Simulation summary

Crystal	Space group	Case	Theory	Result
LiNbO3-type TiMgO3	R3c, No. 161	-1.5% uniaxial strain parallel to [0001]	rigid-ion Morse (force field)	strain energy per atom 1.948 meV per atom; applied uniaxial stress (σ > 0 for tension) -4.081 GPa
chalcopyrite InCuTe2	-	-2% uniaxial strain parallel to [100]	r²SCAN+SOC	strain energy per atom 1.374 meV per atom; applied uniaxial stress (σ > 0 for tension) -0.709 GPa
half-Heusler BiCoZr	-	+2% uniaxial strain parallel to [110]	DFT (LDA)	strain energy per atom 3.898 meV per atom; applied uniaxial stress (σ > 0 for tension) 3.296 GPa
zinc-blende BeS	-	+1% uniaxial strain parallel to [110]	DFT (LDA)	strain energy per atom 0.672 meV per atom; applied uniaxial stress (σ > 0 for tension) 1.712 GPa
Al4P3As	Amm2	-4.5% biaxial strain in the (010) plane, other dimensions held	GFN1-xTB (tight binding)	strain energy per atom 50.77 meV per atom; ⟨σ∥⟩ (tension positive) -9.343 GPa
Ga2InAlAs3Sb	Amm2, No. 38	+4.5% biaxial strain parallel to (001)	DFT-PBEsol	strain energy per atom 25.91 meV per atom; ⟨σ∥⟩ (tension positive) 3.394 GPa
PtLaSbO6	P312, No. 149	-1.6% biaxial strain parallel to (0001)	DFT-r2SCAN	strain energy per atom 5.854 meV per atom; ⟨σ∥⟩ (tension positive) -4.223 GPa
Ga3InP3As	R3m, No. 160	under biaxial strain of -1.5% in the (0001) plane, other dimensions fixed	rVV10	strain energy per atom 5.550 meV per atom; ⟨σ∥⟩ (tension positive) -2.555 GPa
Ni3Ge (nickel germanide)	P6_3/mmc, No. 194	+1.2% uniaxial strain parallel to [1-100]	PET-OMat-S (machine-learned potential)	strain energy per atom 1.042 meV per atom; applied uniaxial stress (σ > 0 for tension) 2.452 GPa
Pb3SeTe2	Immm, No. 71	under biaxial strain of +2% in the (001) plane, other dimensions fixed	BEEF-vdW	strain energy per atom 7.349 meV per atom; ⟨σ∥⟩ (tension positive) 1.635 GPa
Sn2O3 (tin oxide)	P2_1/c, No. 14	-1.5% biaxial strain parallel to (001)	PET-OMAD-S (machine-learned potential)	strain energy per atom 3.657 meV per atom; ⟨σ∥⟩ (tension positive) -2.873 GPa
LaSrAsS	R3m, No. 160	[11-20], [0001] shear strain component = +3.6%	MACE-MPA-0 (machine-learned potential)	strain energy per atom 4.811 meV per atom; shear stress 1.475 GPa